Computed values

- cobalt phosphosulphide (CoPS) (Pca21): PBEsol formation enthalpy -0.72 eV/atom
- WPtTe4 (P2/m): PBEsol (remark: doubtful: it includes the strain energy of another functional's geometry) formation enthalpy -0.08 eV/atom
- CaLaAg2Pb2 (P-3m1): HSE06 formation enthalpy -0.53 eV/atom
- Ca2GeS4 (P21/m): HSE06 formation enthalpy -1.43 eV/atom
- NbCo2Si (Fm-3m): LDA formation enthalpy -0.43 eV/atom
- W3NbSe8 (P-6m2): SG4 (remark: doubtful: it includes the strain energy of another functional's geometry) formation enthalpy -0.67 eV/atom
- Ba4SnBr10 (I4/m): PBEsol formation enthalpy -2.08 eV/atom
- VCu7 (Fm-3m): PBEsol formation enthalpy 0.15 eV/atom
- TiCo2RuSi5 (P3m1): MS-PBEl (remark: doubtful: it includes the strain energy of another functional's geometry) formation enthalpy -0.37 eV/atom
- Ga7N2P2As3 (R3m): SG4 (remark: doubtful: it includes the strain energy of another functional's geometry) formation enthalpy -0.13 eV/atom
- YPtP (P-6m2): vdW-DF3-opt1 formation enthalpy -1.41 eV/atom
- ordered Cs2PdTe1.5Se0.5 (C2/m), ordering with Cm symmetry, 0% of pairs unlike: AM05 (remark: doubtful: it includes the strain energy of another functional's geometry) formation enthalpy -0.78 eV/atom